Calculated properties

[r²SCAN] hexagonal Er₃CoGaS₇ in P6₃: E_form = -1.7 eV per atom
[HSE06] ZnSn2Se4 in C2: calculated direct band gap = 1.26 eV, calculated E_gap with SO coupling = 0.50 eV, calculated lowest direct bandgap including spin-orbit interaction = 1.16 eV
[r²SCAN] orthorhombic ErNiGe₂ in Cmcm: elastic stiffness C44 = 62.1 GPa, elastic stiffness C55 = 51.6 GPa, elastic stiffness C66 = 41.5 GPa
[r2SCAN+rVV10] rhombohedral RbLi₂TlBr₆ in R3: E_form = -1.3 eV per atom
[r²SCAN] orthorhombic NaCa₂RhO₄ in Cmmm: Ca quadrupolar coupling constant CQ (absolute value) = 2.78 MHz, highest Ca NQR frequency = 0.547 MHz, main component Vzz of the EFG tensor at Rh = -3.11 ×10²¹ V/m², (Vxx − Vyy)/Vzz at the Rh site = 0.52
[r2SCAN shifted to the HSE06 gap] orthorhombic K₃AuGe₄ in Pmmn: RI at 589 nm (along a) = 3.84, refractive index along the b axis at 589 nm = 3.26, refractive index n in the crystallographic c direction at λ = 589 nm = 4.00
[r²SCAN] orthorhombic ZrPt₅ in Cmmm: imaginary part of the interband dielectric function at 0.5 eV = 101, imaginary part of the interband dielectric function at 0.75 eV = 47, imaginary part of the interband dielectric function at 1 eV = 32, imaginary part of the interband dielectric function at 1.25 eV = 23, imaginary part of the interband dielectric function at 1.5 eV = 24, imaginary part of the interband dielectric function at 2 eV = 29
[r2SCAN+rVV10 shifted to the HSE06 gap] Tl2CdGeTe4 in I-42m: long-wavelength refractive index = 3.44, ε∞ = 11.8, index of refraction at 589 nm = 4.06, birefringence Δn at long wavelengths = 0.102, Δn(589 nm) = 0.847, energy at which direct absorption first reaches 1 per micrometre = 1.27 eV
[HSE06] trigonal MnIrAsO₆ in P3̄1c: maximum magnitude of the atomic-sphere moment μ(Mn) = 4.18 μ_B, maximum magnitude of the atomic-sphere moment μ(Ir) = 0.79 μ_B
[r²SCAN] monoclinic HoMoO₄F in P2₁/c: electron band mass = 3.90 mₑ
[r²SCAN] BaSrCa2Cu in P4/mmm: unscreened intraband plasma energy = 2.71 eV, position of the lowest plasmon resonance = 4.17 eV, width of the transparent region above the plasmon frequency = 0.00 eV, Q_LSP (−ε′/ε″) at 633 nm = 0.71, αs (opaque sample) = 40 %, T_lum (film thickness 10 nm) = 50 %
[r²SCAN] orthorhombic CaLuCuSe₂S in Cmcm: atomic volume = 21 Å3/atom
[r²SCAN] Sc2MgIr3 in Cmmm: Bader partial charge averaged over Sc sites = 1.62 e, Bader partial charge averaged over Mg sites = 1.62 e, Bader partial charge averaged over Ir sites = -1.62 e
[r2SCAN + SOC] hexagonal MgTe (magnesium telluride) in P6₃/m: valence-band spin splitting = 0.00 meV, valence-band spin-splitting coefficient α = 0.00 eV Å, conduction-band spin splitting = 0.00 meV, linear spin-splitting coefficient of the conduction band = 0.00 eV Å
[r²SCAN] monoclinic Ce₅YN₆ in C2/m: ωp = 2.88 eV, root-mean-square Fermi velocity = 2.37 ×10⁵ m/s, ρλ = 20.3 ×10⁻¹⁶ Ω m², ħω_p,min = 2.85 eV, plasma frequency along the direction where it is highest = 2.90 eV, resistivity × MFP along the best axis = 19.9 ×10⁻¹⁶ Ω m²
[r²SCAN] triclinic Mg₄In₅Ga in P1̄: E_form = -0.1 eV per atom